Computed values

compound  system  method  remark  result
CH2C(O)CHCC on Al/Ru-terminated RuAl(110)  -  rev-vdW-DF2  this method missed its lab check  formation energy (against CH4(g), H2O(g) and H2(g)) 5.25 eV
In_Al near the a-Al2O3/a-In3GaZn2O8 interface  1.0 Å into the amorphous Al2O3 from interface 2, at a site bonded to 5 O, Fermi level at the VBM of amorphous In3GaZn2O8, against tetragonal In and fcc Al  HSE  one site in one model; a hybrid's energy for a metal is a doubtful reference; not checked against measurements  formation energy (charge 0) 3.34 eV
AlHCl adsorbed on Al-terminated D023-ZrAl3(110)  -  RPBE//rev-vdW-DF2  the same calculation in rev-vdW-DF2 missed its lab check  formation energy (against Al(s) and HCl(g)) -1.55 eV
Hf(CpH)CpCl adsorbed on Hf/N-terminated HfN(100)  -  RPBE//rev-vdW-DF2  the same calculation in rev-vdW-DF2 missed its lab check  formation energy (against Hf(s), CH4(g), HCl(g) and H2(g)) 10.00 eV
Rh(CH2CHCH2)* on Al/Rh-terminated RhAl(110) precovered with 11.9 Al*/nm²  1.01 nm² surface supercell  r2SCAN+rVV10//rev-vdW-DF2  the same calculation in rev-vdW-DF2 missed its lab check on clean surfaces  formation energy (against Rh(s), CH4(g) and H2(g)) 0.79 eV
Ge vacancy near the interface of pseudomorphic Si on Si0.75Ge0.25(001)  7.5 Å into the Si0.75Ge0.25 from interface 1, site bonded to 2 Ge + 2 Si, E_F at the Si0.75Ge0.25 VBM, vs. Ge  HISS  one site in one model; a nearby site is lower; a lower state of another sort isn't counted; not checked against measurements  formation energy (charge -2) 5.96 eV
atomic Si adsorbed on Si-terminated tetragonal WSi2(112) precovered with 12.9 O per nm²  1.24 nm² cell  optB88-vdW//rev-vdW-DF2  the same calculation in rev-vdW-DF2 missed its lab check on clean surfaces; the surface itself rearranges; the layer rearranges into a higher form than its reference, and a lower one may exist; may include a further rebuilding of the surface  formation energy (against SiH4(g) and H2(g)) 1.04 eV; change in adsorption energy from the clean surface (positive if weaker) 1.03 eV
SiH3 adsorbed on the I-precovered (5.6 nm⁻²), Si-terminated (112) surface of tetragonal MoSi2  1.24 nm² surface supercell  RPBE//rev-vdW-DF2  the same calculation in rev-vdW-DF2 missed its lab check on clean surfaces; the surface itself rearranges; the search may have missed a lower arrangement of the layer  formation energy (against SiH4(g) and H2(g)) 0.82 eV; change in adsorption energy from the clean surface (positive if weaker) 1.33 eV
N(CH3)2 adsorbed on Ru/Si-terminated CsCl-type RuSi(110) precovered with 14.4 Si per nm²  0.97 nm² cell  optB88-vdW//rev-vdW-DF2  the same calculation in rev-vdW-DF2 missed its lab check on clean surfaces; the surface itself rearranges  formation energy (against CH4(g), NH3(g) and H2(g)) 0.98 eV; change in adsorption energy from the clean surface (positive if weaker) -0.40 eV
near-interface O vacancy in the nitrided SiO2/4H-SiC system on the polar (0001) and (000-1) faces  5.4 Å into the amorphous SiO2 from interface 2, the C face, (000-1), of 4H-SiC against nitrided SiO2, at a site bonded to 2 Si, Fermi level at the VBM of 4H-SiC, against O2 molecules  r²SCAN  one site in one model; its rebonding leaves an atom further out short of a bond; not converged with the cell's size; not checked against measurements  formation energy (charge +2) 4.84 eV
Si vacancy near the Al2O3/Si(001) interface  4.6 Å into the Si from interface 2, the lower (001) face of Si against Al2O3, at a site bonded to 4 Si, Fermi level at the VBM of Si, against Si  HSE  one site in one model; a nearby site is lower; a lower state of another sort isn't counted; not converged with the cell's size; not checked against measurements  formation energy (charge -2) 5.33 eV
HCOO adsorbate on the Ru(0001) slab with a pre-existing adlayer of 1.3 Cp rings/nm²  1.59 nm² surface supercell  r2SCAN+rVV10//rev-vdW-DF2  the same calculation in rev-vdW-DF2 missed its lab check on clean surfaces  formation energy (against H2O(g), CH4(g) and H2(g)) 0.56 eV
near-interface O interstitial in SiO2/Si(001)  0.4 Å into the Si from interface 1, bonded to 2 Si at charge +2 and to 2 Si at charge -2, E_F at the Si VBM, vs. O2 molecules  r²SCAN  one site in one model; includes a wider rearrangement of the stack; the defect moves or rebonds away from this site; its depth differs with its charge; not checked against measurements  formation energy (charge +2) -0.85 eV; formation energy (charge +1) -1.19 eV
interstitial O in a non-crystalline In-Ga-Zn mixed oxide (In:Ga:Zn = 3:2:1 by moles of metal)  at a site where it rests at charge 0 as a peroxide ion, with O bonded to In at 2.28 Å, In at 2.43 Å, In at 2.49 Å, and O bonded to In at 2.14 Å, In at 2.20 Å, In at 2.43 Å, Fermi level at the conduction band minimum, against ½O2  DD-PBE0  a learned potential made the glass; not checked against measurements, and a related check on crystals missed; a single hole may be bound too weakly; one site in one model; a lower form of another sort isn't counted  formation energy (charge -1) -0.21 eV
OH adsorbate on Ir(211) with an existing adlayer of 1.6 C5H4Me per nm²  1.82 nm² surface supercell  RPBE//rev-vdW-DF2  the same calculation in rev-vdW-DF2 missed its lab check on clean surfaces  formation energy (against H2O(g) and H2(g)) -0.21 eV
H adatom on Si-terminated NiSi2(111) at an Si precoverage of 13.0 nm⁻²  1.15 nm² surface supercell  r2SCAN+rVV10//rev-vdW-DF2  the same calculation in rev-vdW-DF2 missed its lab check on clean surfaces  formation energy (against H2(g)) -0.36 eV; change in adsorption energy from the clean surface (positive if weaker) 0.05 eV
SiH2Cl adsorbed on Si-terminated Mo3Si(110) precovered with 8.9 Si per nm²  1.35 nm² cell  rev-vdW-DF2  this method missed its lab check on clean surfaces  formation energy (against SiH4(g), HCl(g) and H2(g)) -1.68 eV; change in adsorption energy from the clean surface (positive if weaker) 0.30 eV
SiH2CH3 adsorbed on a silicon-terminated NbSi2(10-12) slab precovered with 16.3 fluorine atoms per nm²  1.53 nm² surface supercell  rev-vdW-DF2  this method missed its lab check on clean surfaces; the surface itself rearranges; the layer rearranges into a higher form than its reference, and a lower one may exist; the layer has a lower arrangement that the search missed; may include a further rebuilding of the surface  formation energy (against CH4(g), SiH4(g) and H2(g)) 0.65 eV; change in adsorption energy from the clean surface (positive if weaker) 1.50 eV
single germanium vacancy near the boundary between SiO2 and (001) Si0.5Ge0.5 pseudomorphically strained to silicon  2.0 Å into the Si0.5Ge0.5 from interface 2, site bonded to 1 Ge + 3 Si, E_F at the Si0.5Ge0.5 VBM, vs. Ge  HISS  one site in one model; a nearby site is lower; a lower state of another sort isn't counted; the defect moves or rebonds away from this site; includes a wider rearrangement of the stack; not checked against measurements  formation energy (charge -2) 4.97 eV
OH adsorbed on CO-precovered Mo(110) with 7.1 CO per nm²  1.12 nm² surface supercell  r2SCAN+rVV10//rev-vdW-DF2  the same calculation in rev-vdW-DF2 missed its lab check on clean surfaces  formation energy (against H2O(g) and H2(g)) -1.63 eV; change in adsorption energy from the clean surface (positive if weaker) -0.07 eV
Cl_O defect in a-In-Zn-O (In/Zn = 1/2)  O position with first-shell Zn at 1.96, 2.03 Å and In at 2.06, 2.46 Å in the undefected host, E_F at the CB minimum, (1/2)Cl2 and (1/2)O2 as energy references  DD-PBE0  a learned potential made the glass; not checked against measurements; one site in one model; includes a lasting rearrangement of the glass  formation energy (charge +1) 1.18 eV